{"compound": "TiAl3-type Pd3V", "method": "r2SCAN", "absorption cross section per unit volume of a small sphere in water from 400 to 700 nm [μm²/μm³]": 11, "absorption cross section per unit volume of a small sphere in water from 700 to 1350 nm [μm²/μm³]": 3.5}